formula & space group & case & method & isotropic part of the surface stress tensor (positive for tension) [N/m] \\
\hline
α-Ta$_3$P & - & (110) slab, Ta termination above 2 Ta & r2SCAN & 1.1 \\
LaScSb & I4/mmm, #139 & (101) slab, half a layer of Sc termination above La & r²SCAN+rVV10 & 1.3 \\
Ti$_2$V$_2$Ru & I4/mmm, #139 & (103) slab, V termination above Ti & r2SCAN & 1.9 \\
Ti$_2$NbBi & P4/mmm, #123 & (001) slab, half a layer of Bi termination above Ti & r2SCAN & 4.2 \\
Zr$_2$CO & C2/c, #15 & (110) slab, ZrO termination above O & r2SCAN & 0.8 \\
InTe$_2$Se & P2$_1$/m, #11 & (10-1) slab, Te (out of TeSe) termination above Se (out of TeSe) and Te & r²SCAN+rVV10 & 1.0 \\
yttrium hexaboride (YB$_6$) & Pm-3m, #221 & (100) slab, half a layer of Y termination above B & r2SCAN & 1.0 \\
Ni2GaO4 & Fd-3m & (111) surface, ending in half a plane of Ni over Ga & r2SCAN & -0.9 \\
Ca$_2$(Se$_2$O$_5$)(SeO$_3$) & P-1, #2 & (001) slab, O termination above SeO & r2SCAN & 0.6 \\
Zr$_5$AlPb$_3$ & P6$_3$/mcm, #193 & (10-11) slab, half a layer of Zr$_2$Al termination above Pb & r2SCAN & 1.8 \\
Ba$_2$NiReO$_6$ & Fm-3m, #225 & (110) slab, 2 O termination above Ba$_2$NiReO$_2$ & r2SCAN & -0.2 \\
AgSbTe2 & R-3m & (10-14) surface, ending in AgSbTe2 over AgSbTe2 & r²SCAN+rVV10 & 0.3 \\
ZrP2S8 & P-4n2 & (001) surface, ending in half a plane of S over P & r²SCAN+rVV10 & 0.0 \\
Ti$_5$GaSb$_2$ & I4/mcm, #140 & (101) slab, Ti termination above Sb & r2SCAN & 1.6 \\
Ba$_3$Ti$_2$O$_7$ & I4/mmm, #139 & (001) slab, BaO termination above TiO$_2$ & r2SCAN & 1.1 \\
Rb$_2$VO(P$_2$O$_7$) & P2$_1$2$_1$2$_1$, #19 & (001) slab, O termination above O and O & r²SCAN+U & 0.3 \\